DFT results

At the TASK level, a Ge dangling bond (backed by two Ge and one O) near the interface of GeO2 on Ge(001) (0.8 Å into the Ge from interface 1) (remark: one site in one model; the same calculation in HSE06 failed its lab check on Si and SiC) shows an ε(0/-1) − E_VBM, Ge of 0.22 eV.